Y4GaS3 (I4/mmm) by DFT (r2SCAN) => volumetric mass density 4.84 g/cm³, signed distance to the hull of all other phases (positive above) -9 meV/atom, cohesion energy 5.45 eV per atom, N(EF) 0.23 per eV per atom
LuScP2O8 (No. 119) by DFT (r2SCAN) => volumetric mass density 5.16 g/cm³, signed distance to the hull of all other phases (positive above) 10 meV/atom, cohesion energy 6.36 eV per atom
Pb6SiI14 (R-3) by rev-vdW-DF2 => volumetric mass density 5.80 g/cm³, signed distance to the hull of all other phases (positive above) 34 meV/atom
Al2Zr5C3 (No. 166) by DFT (r2SCAN) => volumetric mass density 5.48 g/cm³, signed distance to the hull of all other phases (positive above) 30 meV/atom, cohesion energy 6.66 eV per atom, N(EF) 0.26 per eV per atom
Ti2SnH3 (I4/mmm) by DFT (r2SCAN) => volumetric mass density 5.58 g/cm³, cohesion energy 3.72 eV per atom, N(EF) 0.401 per eV per atom
Cu4Bi5S10 (No. 12) by DFT (r2SCAN) => volumetric mass density 6.42 g/cm³, signed distance to the hull of all other phases (positive above) 7 meV/atom, cohesion energy 3.34 eV per atom, N(EF) 0.38 per eV per atom [lab value: density = 6.39 g/cm³ (single crystal, X-ray density, X-ray diffraction)]
ThCuTlSe3 (No. 63) by r2SCAN+rVV10 => volumetric mass density 7.57 g/cm³, signed distance to the hull of all other phases (positive above) -23 meV/atom, cohesion energy 4.71 eV per atom
PtTeIBr (No. 11) by optB86b-vdW => volumetric mass density 7.95 g/cm³, signed distance to the hull of all other phases (positive above) -22 meV/atom, N(EF) 0.02 per eV per atom